Formula & System & Theory & Remark & Result \\
\hline
otherwise hydrogen-terminated diamond(111) & reaction C2H2(g) → C2H2* (addition to dangling bonds; one C atom bonds to each site) at two neighbouring top atoms (bare C and bare C), 0.88 nm² supercell & transition-state theory on HSE06-D3(BJ)//r2SCAN+rVV10 & r2SCAN+rVV10 missed its lab check on barriers; a spin crossing wasn't calculated; a structure isn't fully relaxed; its electronic state is in doubt & log10 of the gas-surface reaction rate in s⁻¹ per free site at a reactant gas pressure of 1 Torr and 700 °C 3.8; log10 of the gas-surface reaction rate in s⁻¹ per free site at a reactant gas pressure of 1 Torr and 900 °C 3.8; log10 of the gas-surface reaction rate in s⁻¹ per free site at a reactant gas pressure of 1 Torr and 1100 °C 3.8 \\
Si0.5Ge0.5(100)-(2×1), with one Cl on each dimer atom & etch step (*Si)2(*SiCl)GeCl + Cl2(g) → (*Si)2GeCl2 + *SiCl2 (Cl2 breaking the Ge-Si dimer bond), at a site where one Ge atom starts bonded to Cl at 2.16, Si at 2.40, Si at 2.41, Si at 2.46 Å, 1.22 nm² cell & transition-state theory on RPBE//r2SCAN+rVV10 & r2SCAN+rVV10 missed its lab check on barriers; a lower path may exist; one random arrangement of the alloy & log10 of the rate of passing over the activation barrier in s⁻¹ per available site, gas reactant at 1 Torr, 25 °C -31.2; log10 of the rate of passing over the activation barrier in s⁻¹ per available site, gas reactant at 1 Torr, 250 °C -16.9; log10 of the rate of passing over the activation barrier in s⁻¹ per available site, gas reactant at 1 Torr, 600 °C -9.2 \\
AlN(101̄0), outermost Al atoms each bonded to one NH₂, outermost N atoms each bonded to one H & reaction N-AlEt2* + NH3 → N-AlEt(NH2)* + C2H6 (co-reactant's ligand exchange; following N-H* + AlEt3 → N-AlEt2* + C2H6; the grafted Al is bonded to one N and one NH2 of the surface), 0.93 nm² supercell & transition-state theory on HSE06-D3(BJ)//r2SCAN+rVV10 & r2SCAN+rVV10 missed its lab check on barriers; a higher saddle may lie on the way & log10 of the gas-surface reaction rate in s⁻¹ per free site at a reactant gas pressure of 1 Torr and 100 °C -11.9; log10 of the gas-surface reaction rate in s⁻¹ per free site at a reactant gas pressure of 1 Torr and 200 °C -8.9; log10 of the gas-surface reaction rate in s⁻¹ per free site at a reactant gas pressure of 1 Torr and 300 °C -7.0; log10 of the gas-surface reaction rate in s⁻¹ per free site at a reactant gas pressure of 1 Torr and 400 °C -5.6; lg(k/s⁻¹), adsorbed state → TS, at 100 °C -6.8; lg(k/s⁻¹), adsorbed state → TS, at 200 °C -2.8 \\
Si(100)(2×1) with two H atoms per dimer (one on each Si) & etch step (*Si)2(*SiH)SiH + HCl(g) → (*Si)2SiHCl + *SiH2 (HCl breaking the Si-Si dimer bond; doped with P; P in place of a subsurface Si, two bonds from the site), cell area 1.18 nm² & transition-state theory on rev-vdW-DF2//r2SCAN+rVV10 & r2SCAN+rVV10 missed its lab check on barriers; a state is metallic, and so sensitive to the k-mesh; for very heavy doping, and the dopant's effect is uncertain by about 0.1 eV & log₁₀[r(1 Torr, 25 °C)/s⁻¹] for reaction from the gas phase (r per free site) -11.5; log₁₀[r(1 Torr, 250 °C)/s⁻¹] for reaction from the gas phase (r per free site) -4.9; log₁₀[r(1 Torr, 600 °C)/s⁻¹] for reaction from the gas phase (r per free site) -1.2; log₁₀[k(25 °C)/s⁻¹] for reaction from the adsorbed complex -4.9 \\
clean (1̄11) face of ZrO₂ in the monoclinic phase & etch step CF3I(g) → CF3 (on 1 O and 1 Zr) + I (on 2 Zr) (CF3I breaking its C-I bond), cell area 1.33 nm² & transition-state theory on rev-vdW-DF2//r2SCAN+rVV10 & not checked against measurements & log₁₀[r(1 Torr, 25 °C)/s⁻¹] for reaction from the gas phase (r per free site) -19.7; log₁₀[r(1 Torr, 250 °C)/s⁻¹] for reaction from the gas phase (r per free site) -10.9; log₁₀[r(1 Torr, 600 °C)/s⁻¹] for reaction from the gas phase (r per free site) -5.9; log₁₀[k(25 °C)/s⁻¹] for reaction from the adsorbed complex -17.0; log₁₀[k(250 °C)/s⁻¹] for reaction from the adsorbed complex -4.3; log₁₀[k(600 °C)/s⁻¹] for reaction from the adsorbed complex 2.4 \\
clean Co(0001) & etch step CHF3(g) → CHF2 (on 2 Co) + F (on 3 Co) (CHF3 breaking its C-F bond), 0.84 nm² supercell & transition-state theory on RPBE//r2SCAN+rVV10 & not checked against measurements & log10 of the rate of passing over the activation barrier in s⁻¹ per available site, gas reactant at 1 Torr, 25 °C -26.6; log10 of the rate of passing over the activation barrier in s⁻¹ per available site, gas reactant at 1 Torr, 250 °C -13.7; log10 of the rate of passing over the activation barrier in s⁻¹ per available site, gas reactant at 1 Torr, 600 °C -6.6 \\
(0001) surface of β-Si₃N₄ with 6.0 NH₂ nm⁻² and 6.0 NH nm⁻² & etch step (*N)2SiF2 + Cl2(g) → (*N)SiClF2 + *NCl (Cl2 breaking the Si-N back bond; once the site has reacted with 1 HF; the site also has a dative bond to *NH2), 1.50 nm² supercell & transition-state theory on HSE06-D3(BJ)//r2SCAN+rVV10 & r2SCAN+rVV10 missed its lab check on barriers; a higher saddle may lie on the way; a lower path may exist & log10 of the rate of passing over the activation barrier in s⁻¹ per available site, gas reactant at 1 Torr, 25 °C -16.5; log10 of the rate of passing over the activation barrier in s⁻¹ per available site, gas reactant at 1 Torr, 250 °C -8.5; log10 of the rate of passing over the activation barrier in s⁻¹ per available site, gas reactant at 1 Torr, 600 °C -4.1; log10 of the rate coefficient in s⁻¹ for crossing the activation barrier from the adsorbed state, 25 °C -12.4; log10 of the rate coefficient in s⁻¹ for crossing the activation barrier from the adsorbed state, 250 °C -1.8; log10 of the rate coefficient in s⁻¹ for crossing the activation barrier from the adsorbed state, 600 °C 4.0 \\
Cl-covered Si(001)-2×1, with one C atom just under the site & reaction H(g) + Cl* → HCl(g) (abstraction by a radical) at a surface Si atom, 2.36 nm² supercell & transition-state theory on rev-vdW-DF2//r2SCAN+rVV10 & r2SCAN+rVV10 missed its lab check on barriers & log10 of the gas-surface reaction rate in s⁻¹ per free site at a reactant gas pressure of 1 Torr and 400 °C 4.9; log10 of the gas-surface reaction rate in s⁻¹ per free site at a reactant gas pressure of 1 Torr and 600 °C 5.1; log10 of the gas-surface reaction rate in s⁻¹ per free site at a reactant gas pressure of 1 Torr and 800 °C 5.3; log10 of the gas-surface reaction rate in s⁻¹ per free site at a reactant gas pressure of 1 Torr and 1000 °C 5.4 \\
α-cristobalite SiO₂(101) with 4.9 single Si-OH groups per nm² & reaction O-MoCl4* + H2S → O-MoCl3(SH)* + HCl (co-reactant's ligand exchange; following O-H* + MoCl5 → O-MoCl4* + HCl; the grafted Mo is bonded to one O of the surface), 1.63 nm² supercell & transition-state theory on r2SCAN+rVV10 & this method missed its lab check on barriers; the products lie above the transition state & log10 of the gas-surface reaction rate in s⁻¹ per free site at a reactant gas pressure of 1 Torr and 100 °C 1.5; log10 of the gas-surface reaction rate in s⁻¹ per free site at a reactant gas pressure of 1 Torr and 200 °C 1.5; log10 of the gas-surface reaction rate in s⁻¹ per free site at a reactant gas pressure of 1 Torr and 300 °C 1.5; log10 of the gas-surface reaction rate in s⁻¹ per free site at a reactant gas pressure of 1 Torr and 400 °C 1.6; lg(k/s⁻¹), adsorbed state → TS, at 100 °C 3.4; lg(k/s⁻¹), adsorbed state → TS, at 200 °C 5.4 \\
hydroxylated MgO(111), with 13.1 bridging OH per nm² & reaction O-Mg(C5H5)* + H2O → O-Mg(OH)* + CpH (co-reactant's ligand exchange; following O-H* + MgCp2 → O-Mg(C5H5)* + CpH; the grafted Mg is bonded to one O and two OH of the surface), 0.91 nm² cell & transition-state theory on HSE06-D3(BJ)//r2SCAN+rVV10 & r2SCAN+rVV10 missed its lab check on barriers; a lower path may exist; the products lie above the transition state & log10 of the gas-surface reaction rate in s⁻¹ per free site at a reactant gas pressure of 1 Torr and 100 °C -1.5; log10 of the gas-surface reaction rate in s⁻¹ per free site at a reactant gas pressure of 1 Torr and 200 °C -0.7; log10 of the gas-surface reaction rate in s⁻¹ per free site at a reactant gas pressure of 1 Torr and 300 °C -0.1; log10 of the gas-surface reaction rate in s⁻¹ per free site at a reactant gas pressure of 1 Torr and 400 °C 0.3; lg(k/s⁻¹), adsorbed state → TS, at 100 °C 0.3; lg(k/s⁻¹), adsorbed state → TS, at 200 °C 3.0 \\
Ge(111):F (1 F per top Ge) & etch step (*Ge)2GeF2 + HF(g) → (*Ge)GeF3 + *GeH (HF breaking the Ge-Ge back bond; once the site has reacted with 1 F2), cell area 1.25 nm² & transition-state theory on RPBE//r2SCAN+rVV10 & r2SCAN+rVV10 missed its lab check on barriers; an adsorbed atom starts beneath the surface; other bonds change too & log₁₀[r(1 Torr, 25 °C)/s⁻¹] for reaction from the gas phase (r per free site) -13.8; log₁₀[r(1 Torr, 250 °C)/s⁻¹] for reaction from the gas phase (r per free site) -6.2; log₁₀[r(1 Torr, 600 °C)/s⁻¹] for reaction from the gas phase (r per free site) -2.1 \\
clean GaN(112̄0) surface & reaction H2O(g) → OH* + H* (dissociative adsorption; OH goes to the Ga atom and H to the N atom) at two bonded surface atoms (bare Ga and bare N), 1.14 nm² supercell & transition-state theory on HSE06-D3(BJ)//r2SCAN+rVV10 & r2SCAN+rVV10 missed its lab check on barriers & log10 of the gas-surface reaction rate in s⁻¹ per free site at a reactant gas pressure of 1 Torr and 700 °C 4.4; log10 of the gas-surface reaction rate in s⁻¹ per free site at a reactant gas pressure of 1 Torr and 900 °C 4.1; log10 of the gas-surface reaction rate in s⁻¹ per free site at a reactant gas pressure of 1 Torr and 1100 °C 3.9; lg(k/s⁻¹), adsorbed state → TS, at 700 °C 8.2; lg(k/s⁻¹), adsorbed state → TS, at 900 °C 9.1; lg(k/s⁻¹), adsorbed state → TS, at 1100 °C 9.8 \\
hydroxylated rutile SnO₂ (110) surface with terminal and bridging OH densities of 4.7 and 4.7 nm⁻² respectively & reaction O-H* + MoO2Cl2 → O-MoO2Cl* + HCl (first ligand exchange), 1.29 nm² supercell & transition-state theory on RPBE//r2SCAN+rVV10 & r2SCAN+rVV10 missed its lab check on barriers; sensitive to the slab's thickness & log10 of the gas-surface reaction rate in s⁻¹ per free site at a reactant gas pressure of 1 Torr and 100 °C -11.4; log10 of the gas-surface reaction rate in s⁻¹ per free site at a reactant gas pressure of 1 Torr and 200 °C -8.9; log10 of the gas-surface reaction rate in s⁻¹ per free site at a reactant gas pressure of 1 Torr and 300 °C -7.2; log10 of the gas-surface reaction rate in s⁻¹ per free site at a reactant gas pressure of 1 Torr and 400 °C -6.0 \\
InP(100)-(2×2), ending in P dimers with one H each & etch step *PH + HI(g) → I (on 1 P) + *PH-H (HI splitting its H-I bond), 1.39 nm² supercell & transition-state theory on HSE06-D3(BJ)//r2SCAN+rVV10 & not checked against measurements; a lower path may exist & log10 of the rate of passing over the activation barrier in s⁻¹ per available site, gas reactant at 1 Torr, 25 °C -8.8; log10 of the rate of passing over the activation barrier in s⁻¹ per available site, gas reactant at 1 Torr, 250 °C -3.9; log10 of the rate of passing over the activation barrier in s⁻¹ per available site, gas reactant at 1 Torr, 600 °C -1.2; log10 of the rate coefficient in s⁻¹ for crossing the activation barrier from the adsorbed state, 25 °C -5.7; log10 of the rate coefficient in s⁻¹ for crossing the activation barrier from the adsorbed state, 250 °C 2.3; log10 of the rate coefficient in s⁻¹ for crossing the activation barrier from the adsorbed state, 600 °C 6.5 \\
fluorinated α-Al2O3(0001), with 10.2 F per nm² & ligand transfer F* + SiCl2(CH3)2 → Cl* + SiFCl(CH3)2, which hands Cl to a top Al atom (originally bonded to 2 O and 2 F), 1.37 nm² cell & transition-state theory on r2SCAN+rVV10 & this method missed its lab check on barriers; the starting site has a lower form & log10 of the rate of passing over the activation barrier in s⁻¹ per available site, gas reactant at 1 Torr, 150 °C 1.4; log10 of the rate of passing over the activation barrier in s⁻¹ per available site, gas reactant at 1 Torr, 250 °C 1.2; log10 of the rate of passing over the activation barrier in s⁻¹ per available site, gas reactant at 1 Torr, 350 °C 1.1; log10 of the rate coefficient in s⁻¹ for crossing the activation barrier from the adsorbed state, 150 °C 6.1; log10 of the rate coefficient in s⁻¹ for crossing the activation barrier from the adsorbed state, 250 °C 7.3; log10 of the rate coefficient in s⁻¹ for crossing the activation barrier from the adsorbed state, 350 °C 8.1 \\
H:GaP(001)-2×2 & reaction AsH3(g) + H* → AsH2* + H2(g) (exchange with a surface group; the molecule's H atom bonds to the surface group's H atom, and the rest of the molecule stays on the surface) at a surface P atom, dimers with one H each, 1.18 nm² simulation cell & transition-state theory on HSE06-D3(BJ)//r2SCAN+rVV10 & not checked against measurements & log10 of the gas-surface reaction rate in s⁻¹ per free site at a reactant gas pressure of 1 Torr and 400 °C -5.3; log10 of the gas-surface reaction rate in s⁻¹ per free site at a reactant gas pressure of 1 Torr and 550 °C -3.9; log10 of the gas-surface reaction rate in s⁻¹ per free site at a reactant gas pressure of 1 Torr and 700 °C -2.8; lg(k/s⁻¹), adsorbed state → TS, at 400 °C 1.5; lg(k/s⁻¹), adsorbed state → TS, at 550 °C 3.4; lg(k/s⁻¹), adsorbed state → TS, at 700 °C 4.7 \\